Formula, Symmetry, Method, Average LO phonon energy [meV]
InAsO₃, R3m, r²SCAN, 63
LaZn2PN4, I-42m, r²SCAN, 67
AuOF, R3̄, r²SCAN, 42
BeLiSb, P6₃mc, r²SCAN, 39
ZrCl₃ (zirconium trichloride), C2/m, r2SCAN+rVV10 and r2SCAN, 32
SnCuLa₃Se₇, P6₃, r2SCAN+rVV10 and r2SCAN, 21
SnGaCuS₄, I4̄, r²SCAN, 34
BiGaTeO6, P312, r²SCAN, 56
YBiTe3, R3m, r2SCAN+rVV10 and r2SCAN, 14
Ba₂SiTe₂S₂, P2₁/m, r2SCAN+rVV10 and r2SCAN, 20
GaAg₂BS₄, I4̄, r²SCAN, 38
Er₃NdS₆, P2₁/m, r²SCAN, 37